Simulation summary

Compound & Space group & System & Functional & Result \\
\hline
magnesium lithium phosphide MgLiP & P-62m & Te$_{\mathrm{P}}$ (next to 3 Li and 6 Mg), 11.1% Te substitution & PBEsol & calculated highest occupied to lowest unoccupied eigenvalue gap 0.000 eV \\
CuPt-ordered AsIn$_2$P & - & Si$_{\mathrm{In}}$ (next to 3 As and 1 P), 1 in every 14 substituted & PBE & calculated highest occupied to lowest unoccupied eigenvalue gap 0.000 eV \\
indium gallium aluminum arsenide InGaAlAs$_3$ & P3m1 & Zn$_{\mathrm{Al}}$ (site 2 of 2), 12.5% Zn substitution & PBEsol & calculated highest occupied to lowest unoccupied eigenvalue gap 0.000 eV \\
gallium indium arsenide GaIn$_3$As$_4$ & R3m & Sb$_{\mathrm{As}}$ (site 3 of 4), 1 in every 16 substituted & HSE06 & calculated highest occupied to lowest unoccupied eigenvalue gap 0.168 eV \\
As$_4$Ge$_3$ & P31c & S$_{\mathrm{As}}$ (site 2 of 4), 1 in every 16 substituted & PBE & calculated highest occupied to lowest unoccupied eigenvalue gap 0.000 eV \\
BBaGaH$_2$O$_3$ & P6$_3$/m & Ge$_{\mathrm{B}}$, 25% Ge substitution & PBE0@PBE & calculated highest occupied to lowest unoccupied eigenvalue gap 1.909 eV; total spin magnetic moment of the cell 1 μB; highest spin magnetic moment among all atomic sites 0.139 μB \\
Si4Ge3Sn & R3m & Bi substituting for Sn, 1 in 4 & optB88-vdW & calculated highest occupied to lowest unoccupied eigenvalue gap 0.000 eV \\
yttrium scandium indium nitride Y$_2$ScInN$_4$ & R3m & C$_{\mathrm{N}}$ (next to 3 In and 3 Y), 25% C substitution & PBEsol & calculated highest occupied to lowest unoccupied eigenvalue gap 0.000 eV \\